Simulation summary

Crystal & Symmetry & Functional & Result \\
\hline
MnFe$_2$F$_6$ & P4$_2$/mnm, tetragonal & r2SCAN+U and HSE06 & electronic permittivity 2.36; ionic permittivity 4.75; refractive index 1.54; birefringence 0.015; reflectance below the gap 0.045; electronic polarisability 8.41 Å³ per formula unit \\
Rb$_2$CaH$_4$ & I4/mmm, tetragonal & HSE & electronic permittivity 2.77; refractive index 1.67; birefringence 0.011; reflectance below the gap 0.062; electronic polarisability 13.2 Å³ per formula unit \\
In$_2$TeSe$_4$ & I4/m, tetragonal & HSE & electronic permittivity 8.79; refractive index 2.97; birefringence 0.469; reflectance below the gap 0.246; electronic polarisability 34.4 Å³ per formula unit \\
FeRuO$_4$ & P2$_1$/c, monoclinic & HSE & electronic permittivity 9.68; refractive index 3.11; birefringence 0.042; reflectance below the gap 0.264; electronic polarisability 11.2 Å³ per formula unit \\